Relaxed structures from a DFT study of the aqueous equilibrium [Cr(C2H3O2)(H2O)5]²⁺ + C2H3O2⁻ ⇌ [Cr(C2H3O2)2(H2O)4]⁺ + H2O; ligand, in any protonation state: acetate

They can include metastable forms and fragments. Learned potentials proposed many of the starting structures.

A dissolved species (4 C, 1 Cr, 14 H and 8 O atoms, charge +1, quartet), relaxed in B3LYP-D4 in a continuum of water:
27
pbc="F F F"
Cr 0.066 0.003 0.187
O 1.831 -0.643 -0.335
C 2.22 -1.801 -0.761
C 3.68 -1.908 -1.107
O 1.451 -2.779 -0.879
H 3.93 -1.151 -1.866
H 3.927 -2.91 -1.478
H 4.279 -1.682 -0.211
O -1.623 0.743 0.827
C -2.588 1.338 0.203
C -3.731 1.799 1.066
O -2.589 1.529 -1.032
H -4.516 2.272 0.464
H -4.143 0.938 1.615
H -3.351 2.513 1.814
O 0.493 -0.542 2.106
O 0.935 1.816 0.495
O -0.386 0.452 -1.704
O -0.757 -1.804 -0.054
H 1.395 -0.344 2.414
H -0.111 -0.198 2.788
H 0.359 2.594 0.392
H 1.742 1.999 -0.017
H 0.249 1.027 -2.163
H -1.276 0.95 -1.643
H -1.493 -1.843 -0.689
H 0.005 -2.369 -0.43

A dissolved species (4 C, 1 Cr, 12 H and 7 O atoms, charge +1, quartet), relaxed in B3LYP-D4 in a continuum of water:
24
pbc="F F F"
Cr 0.338 0.315 -0.257
O -1.026 -1.042 -0.47
C -1.033 -2.299 -0.155
C -2.259 -3.062 -0.574
O -0.096 -2.854 0.454
H -3.152 -2.575 -0.152
H -2.351 -3.019 -1.671
H -2.207 -4.106 -0.243
O -0.364 1.332 1.327
C 0.61 2.159 1.243
C 0.796 3.27 2.211
O 1.425 1.939 0.282
H 1.314 4.112 1.732
H -0.169 3.582 2.63
H 1.43 2.895 3.033
O 1.402 -0.858 0.947
O 1.445 -0.322 -1.832
O -0.742 1.492 -1.506
H 0.973 -1.78 0.847
H 2.352 -0.936 0.753
H 1.018 -0.291 -2.707
H 1.85 -1.204 -1.757
H -1.281 1.038 -2.177
H -0.272 2.213 -1.961

A dissolved species (4 C, 1 Cr, 14 H and 8 O atoms, charge +1, quartet), relaxed in B3LYP-D4 in a continuum of water:
27
pbc="F F F"
Cr -0.043 0.031 -0.121
O 1.745 0.546 -0.709
C 2.903 0.027 -0.459
C 4.077 0.735 -1.079
O 3.059 -0.992 0.247
H 3.936 0.787 -2.17
H 5.018 0.222 -0.846
H 4.111 1.77 -0.705
O -1.887 -0.445 0.303
C -2.597 -0.23 1.363
C -3.987 -0.806 1.339
O -2.176 0.408 2.351
H -4.525 -0.426 0.457
H -3.919 -1.9 1.235
H -4.537 -0.551 2.253
O 0.186 1.025 1.6
O 0.649 -1.576 0.847
O -0.723 1.722 -1.026
O -0.252 -1.068 -1.819
H 0.349 1.979 1.506
H -0.712 0.91 2.071
H 0.342 -2.43 0.497
H 1.659 -1.53 0.704
H -0.168 2.087 -1.737
H -1.632 1.69 -1.372
H -1.16 -1.198 -2.143
H 0.281 -0.787 -2.584

A dissolved species (4 C, 1 Cr, 14 H and 8 O atoms, charge +1, quartet), relaxed in B3LYP-D4 in a continuum of water:
27
pbc="F F F"
Cr 0.245 -0.802 -0.379
O -0.199 -0.014 1.335
C 0.176 -0.338 2.532
C -0.287 0.591 3.621
O 0.874 -1.341 2.785
H -1.381 0.7 3.571
H 0.15 1.587 3.449
H 0.012 0.22 4.609
O -0.571 0.707 -1.301
C -0.121 1.901 -1.516
C -1.083 2.843 -2.188
O 1.031 2.267 -1.197
H -1.978 2.954 -1.556
H -1.409 2.407 -3.145
H -0.621 3.823 -2.358
O 1.106 -2.415 0.478
O 2.026 0.099 -0.309
O 0.677 -1.615 -2.203
O -1.541 -1.788 -0.396
H 1.11 -2.174 1.468
H 2.705 -0.284 -0.891
H -2.052 -1.738 -1.223
H 0.182 -1.263 -2.964
H 0.613 -3.248 0.389
H -2.155 -1.54 0.317
H 0.658 -2.584 -2.282
H 1.83 1.043 -0.647

A dissolved species with 12 outer waters (4 C, 1 Cr, 38 H and 20 O atoms, charge +1, quartet), relaxed in B3LYP-D4 in a continuum of water:
63
pbc="F F F"
Cr 0.192 -0.399 0.733
O 2.05 -1.094 0.753
C 2.513 -2.29 0.594
C 4.009 -2.411 0.484
O 1.78 -3.302 0.547
H 4.39 -1.696 -0.26
H 4.3 -3.434 0.217
H 4.455 -2.145 1.455
O -1.656 0.28 0.76
C -2.416 0.709 -0.174
C -3.825 1.067 0.206
O -2.035 0.813 -1.372
H -4.434 0.151 0.121
H -3.875 1.418 1.244
H -4.234 1.817 -0.483
O 0.18 -0.13 2.722
O 0.962 1.448 0.546
O 0.181 -0.539 -1.278
O -0.548 -2.228 0.976
H 1.073 -0.084 3.175
H -0.318 0.701 2.981
H 0.339 2.228 0.671
H 1.457 1.588 -0.302
H 0.201 -1.419 -1.761
H -0.649 -0.05 -1.553
H -1.395 -2.475 0.487
H 0.187 -2.868 0.764
O 1.511 -4.829 -1.716
H 1.699 -4.413 -0.844
H 0.952 -5.596 -1.516
O 0.66 5.813 1.436
H 1.623 5.695 1.48
H 0.423 6.194 2.297
O -0.67 3.467 0.917
H -0.195 4.314 1.098
H -1.153 3.595 0.065
O 3.872 0.811 1.643
H 3.246 0.203 1.188
H 3.558 1.698 1.413
O 0.201 -2.714 -2.766
H 0.647 -2.503 -3.601
H 0.655 -3.529 -2.417
O -3.536 -0.215 -3.432
H -3.052 0.268 -2.724
H -3.221 0.172 -4.263
O -1.199 2.087 3.26
H -0.837 2.632 3.976
H -1.095 2.63 2.444
O -2.586 -2.757 -2.845
H -1.605 -2.742 -2.913
H -2.889 -1.861 -3.127
O -1.904 3.642 -1.552
H -1.278 3.976 -2.212
H -1.958 2.679 -1.717
O 2.206 1.331 -1.841
H 1.573 0.592 -1.957
H 1.968 1.978 -2.522
O 2.554 -0.018 3.909
H 2.585 0.614 4.643
H 3.126 0.368 3.201
O -2.825 -2.784 -0.171
H -3.165 -3.655 0.083
H -2.774 -2.799 -1.168
